First-principles data

Formula; System; Functional; Remark; Change in conduction band offset at the top electrode relative to the stoichiometric interface [eV]
(001)-oriented polar orthorhombic Hf0.5Zr0.5O2 (space group Pca2_1) between short-circuited (110)-oriented tungsten electrodes; 8 cation planes, ordered cation sublattice, film's in-plane lattice imposed on bcc W, abrupt monodomain model, top interface with Y on all outermost cation sites and a deficit of 1/2 O per such site, P (from cubic fluorite) pointing toward the bottom interface; r2SCAN+rVV10; not checked against measurements; 0.98